DFT results

We ran optB88-vdW on a neutral Sn-site vacancy in Rh6In3B2Sn2 in P-62m, no. 189 (periodic cell with 26 atoms) and found that its density of states N(E) averaged over approximately E_F ± 0.4 eV is 0.507 states/eV per atom.
When Cl incorporated on the S sublattice (site 2 of 3) in V2S3 in P-1, no. 2 (site fraction 1/18) is calculated with PBEsol, the density of states N(E) averaged over approximately E_F ± 0.4 eV is 0.607 states/eV per atom, the spin polarization ratio near the Fermi energy is 11.95 %, the net μ_spin per cell is 6.364 μB and the maximum spin magnetic moment on a single atom is 1.564 μB.
When Cd incorporated on the Pd sublattice in MgPd3Au3 in P6_3/m, no. 176 (site fraction 1/12) is calculated with HSE06, the density of states N(E) averaged over approximately E_F ± 0.4 eV is 0.260 states/eV per atom.
When LiVSi2O6 pyroxene is calculated with r²SCAN (remark: doubtful: the run may have ended in a false, metastable or unconverged electronic or spin state), the density of states N(E) averaged over approximately E_F ± 0.4 eV is 0.275 states/eV per atom and the spin polarization ratio near the Fermi energy is 100 %.